B2 GaCo (Pm-3m); HSE06; electronic density of states near the Fermi level (within about 0.2 eV): 0.270 states/eV per atom; average Fermi velocity: 3.713 10⁵ m/s
Ti3ScP2 (I4mm); optB88-vdW; electronic density of states near the Fermi level (within about 0.2 eV): 0.806 states/eV per atom
MgInSnSb (P4mm), +1.5% uniaxial strain along [001]; LDA (remark: doubtful); electronic density of states near the Fermi level (within about 0.2 eV): 0.418 states/eV per atom; average Fermi velocity: 9.004 10⁵ m/s
MoPdNi2Ge2 (P4mm), +1.8% shear strain between [110] and [001]; revTPSS; electronic density of states near the Fermi level (within about 0.2 eV): 0.843 states/eV per atom
Sn2Cu2AgAu2 (C2/m), constrained to the Au2AgCu2Ga2 lattice; HSE06; electronic density of states near the Fermi level (within about 0.2 eV): 0.229 states/eV per atom
HgIrLi2 (I4/mmm); r2SCAN; electronic density of states near the Fermi level (within about 0.2 eV): 0.362 states/eV per atom
Pd3Ca2As (R-3m), constrained to the Ca2Ni3As lattice; LDA; electronic density of states near the Fermi level (within about 0.2 eV): 0.410 states/eV per atom
Pt3Ag5 (Cmmm), +4.5% shear strain between [100] and [010]; HSE06; electronic density of states near the Fermi level (within about 0.2 eV): 0.349 states/eV per atom; E(ε) − E(0): 6.462 meV per atom; shearing stress: 2.748 GPa